| Formula | Symmetry | Method | Result |
|---|---|---|---|
| Pt3SnBi2 | Cmcm | DFT (r2SCAN) | density of electronic states at ε$_{F}$ 0.42 per eV per atom |
| Ga2 La8 Zn1 | C2/m, No. 12 | DFT (r2SCAN) | 5d-projected local density of states at the Fermi level per eV per lanthanum atom 0.97; 4f-projected local density of states at the Fermi level per eV per lanthanum atom 0.11; 3d-projected local density of states at the Fermi level per eV per zinc atom 0.016; 4s-projected local density of states at the Fermi level per eV per gallium atom 0.030; 4p-projected local density of states at the Fermi level per eV per gallium atom 0.34 |
| Br1 I3 Pb3 S1 | P2$_{1}$/m, No. 11 | r²SCAN+rVV10 shifted to the HSE06 gap | long-wavelength refractive index 2.59; ε$_{∞}$ 6.70; real refractive index (589 nm) 2.81; long-wavelength refractive-index anisotropy 0.089; birefringence (λ = 589 nm) 0.116; E$_{onset}$ (direct absorption, α = 1/μm) 2.96 eV |
| Br2 Cr1 F2 | Cmmm, No. 65 | hybrid DFT (HSE06) | max abs(m) in Cr atomic spheres 2.45 Bohr magnetons; max abs(m) in Br atomic spheres 0.23 Bohr magnetons |
| TlZn(SO4)Cl | P21/c | DFT (r2SCAN) | abs(C$_{Q}$) for Cl 22.5 MHz; highest pure quadrupole resonance frequency of chlorine 11.2 MHz |
| Ge1 Mg1 Nb1 | P4/nmm, No. 129 | DFT (r2SCAN) | magnesium electric field gradient (V$_{zz}$) -1.77 ×10²¹ V/m²; η of the EFG at Mg 0.00; abs(C$_{Q}$) for Mg 8.50 MHz; highest pure quadrupole resonance frequency of magnesium 2.55 MHz; niobium electric field gradient (V$_{zz}$) 2.98 ×10²¹ V/m²; η of the EFG at Nb 0.00 |
| CsNaZrS3 | Cmcm | r²SCAN+rVV10 | E$_{form}$ -1.7 eV per atom |
| C1 Ta1 V1 | P3m1, No. 156 | DFT (r2SCAN) | 5d-projected local density of states at the Fermi level per eV per tantalum atom 0.28; 3d-projected local density of states at the Fermi level per eV per vanadium atom 0.57; 2p-projected local density of states at the Fermi level per eV per carbon atom 0.021 |
| Ba1 O3 | Aea2, No. 41 | DFT (r2SCAN) | ⟨V$_{Bader}$⟩(Ba) 24.8 Å^3; ⟨V$_{Bader}$⟩(O) 14.1 Å^3 |
| Ag3Sc3ZrSe8 | R-3m | hybrid DFT (HSE06) | computed direct band gap 1.75 eV; computed band gap in the presence of spin-orbit coupling 1.44 eV; computed smallest same-k valence-to-conduction gap with SOC 1.61 eV |
| VIr2Pt | P4/mmm | DFT (r2SCAN) | vanadium site moment 1.02 Bohr magnetons; iridium site moment -0.18 Bohr magnetons; platinum site moment -0.04 Bohr magnetons |
| La4 N5 Ta1 | I4, No. 79 | DFT (r2SCAN) | ρλ product along the least favorable axis 26.1 ×10⁻¹⁶ Ω m² |
| As1 Li2 Rb1 Se4 | I$\bar{4}$2m, No. 121 | r²SCAN+rVV10 | abs(C$_{Q}$) for Li 0.127 MHz; highest pure quadrupole resonance frequency of lithium 0.064 MHz; arsenic electric field gradient (V$_{zz}$) -0.085 ×10²¹ V/m²; η of the EFG at As 0.00; abs(C$_{Q}$) for As 0.643 MHz; highest pure quadrupole resonance frequency of arsenic 0.321 MHz |
| Cs1 Li1 Te2 | I$\bar{4}$2d, No. 122 | r²SCAN+rVV10 | L* 42; a* -7; b* -5; C*$_{ab}$ 8 |
| Co4 Mn1 Ta1 | F$\bar{4}$3m, No. 216 | DFT (r2SCAN) | relative change in magnetic moment per unit volumetric strain, (dM/M)/(dV/V) 0.95; bulk modulus 201 GPa |
| Ta6NbRu3 | P21/m | DFT (r2SCAN) | Ta–Ru nearest-neighbor distance 2.70 angstrom; d$_{NN}$(Ta–Ta) 2.74 angstrom; Ta–Nb nearest-neighbor distance 2.76 angstrom |